First-principles data

- Au$_{2}$Al$_{2}$S$_{3}$Se in No. 5: M06-SX calculated band gap 2.90 eV
- Ta4Co7Rh in P-1: SevenNet-0 (machine-learned potential) shear modulus (Hill average) 48.73 GPa, Young's modulus (Hill average) 135.8 GPa, highest zone-centre vibration of the computed cell 217.2 cm⁻¹, energy of mixing from TaRh2 and TaCo2 in the C2/m structure 23.41 meV/atom, Poisson's ratio (Hill average) 0.393, longitudinal speed of sound in a polycrystal 4.592 km/s
- Rh3Cd2Sb in P-3m1: r2SCAN (remark: without LO-TO splitting) highest zone-center phonon frequency 195 cm⁻¹
- GaInS$_{2}$ in No. 160: PBEsol (remark: doubtful: it relaxed to a cell whose proportions differ from the given one's by over 8%) volume 19.9 Å³ per atom